Computed values

- SiH2Cl adsorbed on the Ni/Si-terminated (111) surface of NiSi precovered with Ni at 7.8 nm⁻², surface cell area 1.16 nm²: rev-vdW-DF2 (remark: an adsorbed state may be short-lived) nearest surface Ni distance from adsorbate Si 2.26 Å, nearest surface Ni distance from adsorbate H 1.60 Å, nearest surface Ni distance from adsorbate Cl 2.35 Å, longest silicon-hydrogen bond length in the adsorbate 1.73 Å, internal Si-Cl bond length of the adsorbate 2.25 Å
- SiH2CH3 adsorbed on Ni-terminated δ-Ni2Si(100) (axes b < a < c) precovered with 2.9 PF3 per nm², 1.05 nm² cell: rev-vdW-DF2 (remark: the layer rearranges into a higher form than its reference, and a lower one may exist) nearest surface Ni distance from adsorbate Si 2.26 Å, minimum Si-Si bond length between adsorbate and surface 2.91 Å, nearest surface Ni distance from adsorbate H 1.63 Å, internal C-H bond length of the adsorbate 1.10 Å, internal C-Si bond length of the adsorbate 1.88 Å, longest silicon-hydrogen bond length in the adsorbate 1.67 Å